First-principles data

KCuSe (potassium copper selenide) (No. 187) by hybrid DFT (HSE06) → computed least direct gap 1.38 eV
Li8Sb2O9 (P-1) by hybrid DFT (HSE06) → computed least direct gap 4.31 eV
CdZn₂SnTe₄ (cadmium zinc tin telluride) (No. 160) by r2SCAN+rVV10 → computed least direct gap 0.94 eV
ZrSrSe₂S (No. 62) by hybrid DFT (HSE06) → computed least direct gap 1.14 eV